(110)-oriented cubic CrIrGa2 surface (Fm-3m, No. 225), 8.5 Å thick film / LDA / D(E) averaged from about 0.2 eV below to about 0.2 eV above EF: 0.451 states/eV per atom / spin polarization ratio near the Fermi energy: 4.23 % / highest spin moment of any atom: 3.130 Bohr magnetons